First-principles data

BEEF-vdW gives AgNi5 (Pmmm) a heat of formation of 0.1 eV atom⁻¹.

In experiments on Na2TeO4 (phase not stated), the formation enthalpy is -1309 kJ/mol. LDA gives Na2TeO4 (I-42m) a heat of formation of -1.5 eV atom⁻¹.

rVV10 gives cubic ordered Mg₀.₅Zn₀.₅Cu₂ (F4̄3m) a heat of formation of -0.1 eV atom⁻¹.

r2SCAN+D3(BJ)-ATM+SOC gives rhombohedral Ga₇P₅As₂ (R3m) a heat of formation of -0.5 eV atom⁻¹.